monoclinic zirconia [P2₁/c, monoclinic], chromium substituting for zirconium (Cr_Zr), charge +1, spin 1/2, about C1 symmetry, nucleus: Zr with 7 O at 2.06 to 2.31 Å, 3.33 Å from the atom with the most spin
functional: PBEsol on HSE06 geometries
remark: not checked against measurements
quadrupole interaction constant eQV_zz/h for zirconium-91: -32.6 MHz

Ge vacancy defect near the (001) Ge/GeO₂ interface, 0.1 Å from interface 2 in a-GeO₂, coordinated by 1 Ge and 3 O
functional: HSE06 hybrid DFT
remark: one site in one model; a metastable level; the defect moves or rebonds away from this site; this method missed its lab check
thermodynamic transition level ε(-1/-2) relative to the Ge valence band maximum: 0.42 eV
Ec − E(-1/-2), Ge: 0.24 eV
defect level (-1/-2) above EV of a-GeO₂: 3.59 eV
E_CBM(a-GeO₂) − ε(-1/-2): 1.59 eV

3C-silicon carbide [F4̄3m, cubic], titanium substituting for carbon (Ti_C), q = +1, S = 1/2, Ti displaced into an interstitial-vacancy-like configuration
functional: r2SCAN meta-GGA
Ti self-force constant along the softest principal axis: 11.3 eV/Å²
intermediate principal on-site spring constant k_mid of titanium: 31.5 eV/Å²
on-site IFC of Ti (stiffest axis): 31.5 eV/Å²

amorphous indium gallium oxide with an atomic In:Ga ratio of 1:2, O atom (neighbours Ga at 1.87 Å (which has 4 O), Ga at 2.02 Å (3 O), In at 2.10 Å (5 O), In at 2.34 Å (6 O); 2.65 Å from the defect) at an O vacancy holding two H (charge 0; as two H on metals; the missing O was bonded to 2 Ga; nearest metals Ga at 1.7 Å, Ga at 1.9 Å, Ga at 2.6 Å, In at 3.4 Å and In at 3.5 Å)
functional: LAK ΔSCF on r2SCAN geometries
remark: not checked against measurements; a learned potential made the glass; includes a lasting rearrangement of the glass
O 1s XPS binding energy shift vs. the mean over O atoms in the defect-free film: 0.58 eV